Computed values

Compound; Space group; Case; Method; Result; lab value
3C-carborundum; F-43m; -; optB88-vdW; incompressibility 212 GPa; bulk modulus 227 GPa (3C, Raman)
TiIrO4; Cmmm; -; DFT (PBEsol); volume 10.6 A^3/atom; -
ordered In0.5Ga0.5S; P6_3mc; 2D slab, N = 3 layers; optB88-vdW; electron effective mass m* 0.21 m0; -
GaP (gallium monophosphide); R-3m; neutral antisite Ga on the P sublattice (Ga_P), calculated in a cell of 28 atoms; RPBE; "total magnetization of the cell 0.012 Bohr magnetons; maximum local spin moment 0.003 Bohr magnetons"; -